Calculated properties

When In9MgCa2 (space group P4/mmm, #123) is calculated with r²SCAN, the product of resistivity and electron mean free path along the least favourable axis is 13.3 ×10⁻¹⁶ Ω m².
When ScNb4C4 (space group I4/m) is calculated with r²SCAN, the product of resistivity and electron mean free path along the least favourable axis is 34.2 ×10⁻¹⁶ Ω m².
We ran r²SCAN on IrMo5Ta6 (space group Immm, #71) and found that its product of resistivity and electron mean free path along the least favourable axis is 11.7 ×10⁻¹⁶ Ω m².
When Ni2V4P3 (space group Amm2, #38) is calculated with r²SCAN, the product of resistivity and electron mean free path along the least favourable axis is 55.9 ×10⁻¹⁶ Ω m².